Simulation summary

* LiNiPO4 (space group Cmcm): r2SCAN+U rms displacement at 298 K (Li, a) 0.155 Å, rms displacement at 298 K (Li, b) 0.103 Å, rms displacement at 298 K (Li, c) 0.095 Å, rms displacement at 298 K (Ni, a) 0.073 Å, rms displacement at 298 K (Ni, b) 0.064 Å, rms displacement at 298 K (Ni, c) 0.066 Å
* RuNdBa₂O₆ (space group C2/m): r2SCAN rms displacement at 298 K (Ba, a) 0.094 Å, rms displacement at 298 K (Ba, b) 0.097 Å, rms displacement at 298 K (Ba, c) 0.093 Å, rms displacement at 298 K (Nd, a) 0.066 Å, rms displacement at 298 K (Nd, b) 0.064 Å, rms displacement at 298 K (Nd, c) 0.064 Å
* Rb2Ni(SO4)2·6H2O (space group P21/c): r2SCAN+U rms displacement at 298 K (O, a) 0.158 Å, rms displacement at 298 K (O, b) 0.153 Å, rms displacement at 298 K (O, c) 0.155 Å
* LaBS3 (space group P21/m): r2SCAN rms displacement at 298 K (La, a) 0.110 Å, rms displacement at 298 K (La, b) 0.125 Å, rms displacement at 298 K (La, c) 0.106 Å, rms displacement at 298 K (B, a) 0.111 Å, rms displacement at 298 K (B, b) 0.099 Å, rms displacement at 298 K (B, c) 0.110 Å